First-principles data

LAK on r²SCAN geometries gives a Ga atom (neighbours O at 1.79, 1.85, 1.86 and 1.89 Å; nearest metal Zn at 2.83 Å; 3.77 Å from the defect) at interstitial H (charge +1; as a hydroxyl; nearest metals Ga at 2.4 Å, Zn at 2.4 Å, Zn at 2.5 Å, Zn at 2.8 Å and Ga at 2.9 Å) in amorphous-phase InGaZnO4 (remark: such values missed their lab check; a learned potential made the glass) a NQCC C_Q for Ga-71 of -16.5 MHz and an electric-field-gradient (EFG) asymmetry η of 0.38.